{"formula": "freestanding (100)-oriented HfO₂ thin film 6 cation layers thick, cut from the ferroelectric orthorhombic Pca2_1 phase", "case": "polar axis: c, adsorbed NH₃: 2 per face, cell area: 25 Å²", "xc": "r²SCAN+rVV10", "remark": "not checked against measurements; the bare film is only metastable; it may have no barrier to the lower form; only metastable", "[E(slab + n NH₃) − E(bare slab) − n E(NH₃)]/n [eV]": -1.080}